DFT results

Mn2Pd (space group Cmcm) by DFT (r2SCAN) -> formation energy per atom -0.36 eV per atom
CoNi6 (space group P-6m2) by DFT (r2SCAN) -> magnetization M 0.88 Bohr magnetons per atom
B4 O8 Ti1 (space group Pnma) by hybrid DFT (HSE06) -> E (HSE06) 315 GPa, elastic shear modulus μ at the HSE06 level 128 GPa, elastic bulk modulus 197 GPa
Cs2 Se3 Sn2 (space group P2₁3) by DFT (r2SCAN) -> mean atomic volume 39.9 Å^3/atom